Within HSE06 hybrid DFT, In4P3As (P3m1) (+0.8% uniaxial strain along [0001]) is found to have a length of lattice vector a of 4.195 Å, a lattice constant c of 13.90 Å, a crystal density of 4.916 g/cm³, an average nearest-neighbor distance of 2.573 Å, a shortest P–neighbor distance in the first coordination shell of 2.567 Å and a largest P–ligand distance in the first coordination shell of 2.575 Å.